compound; system; method; remark; shortest interatomic distance from Co [Å]
added Co atom in a-Y2O3; charge state q = +2, lowest-energy site per supercell, averaged over supercells; r²SCAN; "this method missed its lab check; a learned potential made the glass"; 1.83